{"compound": "cubic RuAl", "space_group": "Pm-3m", "system": "Co diffusing by the vacancy mechanism, Al-site substitutional–vacancy pair, vacancy also on the Al site", "method": "PBEsol on r2SCAN geometries", "remark": "not checked against measurements; the vacancy wasn't relaxed in its final electronic state", "solute-vacancy binding energy (positive if they attract) [eV]": -0.02}
{"compound": "cubic NiAl", "space_group": "Pm-3m", "system": "Ag diffusing by the vacancy mechanism, Ni-site substitutional–vacancy pair, vacancy also on the Ni site", "method": "DFT (r2SCAN)", "remark": "not checked against measurements", "solute-vacancy binding energy (positive if they attract) [eV]": 0.07}
{"compound": "TiN", "space_group": "Fm-3m", "system": "Mo migration by the vacancy mechanism, on Ti's site, paired with a vacancy of Ti", "method": "optB86b-vdW on r2SCAN geometries", "remark": "not checked against measurements", "solute-vacancy binding energy (positive if they attract) [eV]": 0.12}